rhombohedral Y2IrPd3 (R-3m) by DFT (r2SCAN) => theoretical density 10.38 g/cm^3, average nearest-neighbour interatomic distance 2.827 Å, length of lattice vector a 5.330 Å, lattice parameter c 13.44 Å, average distance from the Pd site to its 6 nearest neighbors 2.682 Å
monoclinic SrTaBr7 (P2_1/m) by DFT (r2SCAN) => theoretical density 3.781 g/cm^3, average nearest-neighbour interatomic distance 2.587 Å, length of lattice vector a 8.917 Å, unit-cell parameter b 9.379 Å, lattice parameter c 8.951 Å, β angle of the conventional unit cell 103.8 degrees
trigonal ordered PbGe0.25Si1.75 (P3m1) by DFT (r2SCAN) => theoretical density 5.688 g/cm^3, average nearest-neighbour interatomic distance 2.516 Å, length of lattice vector a 3.761 Å, lattice parameter c 26.17 Å, average distance from the Pb site to its 4 nearest neighbors 3.221 Å
ZrNbMo2S8 (P-6m2) by r²SCAN+D3(BJ) => theoretical density 4.535 g/cm^3, average nearest-neighbour interatomic distance 2.461 Å, length of lattice vector a 3.304 Å, lattice parameter c 24.49 Å, average distance from the Nb site to its 6 nearest neighbors 2.464 Å